DFT results

compound  symmetry  case  functional  remark  formation energy with Fermi level at valence band top (charge 0) [eV]
Cu3N  Pm-3m, cubic  lithium on the copper site, μi fixed by the host's decomposition phases  r2SCAN with HSE06 band edges  Its formation energy is below zero at every Fermi level, so either the crystal takes up this defect in bulk, or a competing phase that would limit it isn't listed  -0.59